According to r2SCAN, NiPtAl₂ in P2₁, #4 has an energy of formation of -0.9 eV/atom.
At the r2SCAN level, PrPdSn in P-62m, #189 shows an energy of formation of -1.0 eV/atom.
At the r2SCAN level, PtCu8 in I4/mmm shows an energy of formation of -0.1 eV/atom.
At the r2SCAN level, PbLaSnF₇ in P1, #1 (ISPIN = 1) shows an energy of formation of -3.2 eV/atom.
According to r2SCAN, LaPd₂Ga in Pnma, #62 has an energy of formation of -0.9 eV/atom.
According to r2SCAN, Na4GeO4 in P-1 has an energy of formation of -1.9 eV/atom.
According to r2SCAN, TlPbLaF₆ in Imm2, #44 has an energy of formation of -3.2 eV/atom.
At the r2SCAN level, LiPdH in P4/mmm, #123 shows an energy of formation of -0.4 eV/atom.
At the r2SCAN level, Sr₂NBr in R-3m, #166 shows an energy of formation of -1.5 eV/atom.
According to r2SCAN, TbNi₂P₂ in I4/mmm, #139 has an energy of formation of -1.1 eV/atom.
At the r2SCAN level, β-MnO₂ in P4₂/mnm, #136 shows an energy of formation of -2.0 eV/atom. Experiment gives it a formation enthalpy of -520.9 kJ/mol (pyrolusite, 298 K).
At the r2SCAN level, ScWC2 in R-3m shows an energy of formation of -0.5 eV/atom.
According to r2SCAN+rVV10, CsRu₄P₃ in P4/mmm, #123 has an energy of formation of -0.5 eV/atom.
At the PBE level, CsLa₂Au₃Ge₃ in P-6m2, #187 shows an energy of formation of -0.6 eV/atom.
According to r2SCAN, Mn₄Cu₃As₄ in Pm, #6 has an energy of formation of -0.3 eV/atom.
At the r2SCAN+rVV10 level, KNiSn₃ in I4mm, #107 shows an energy of formation of -0.2 eV/atom.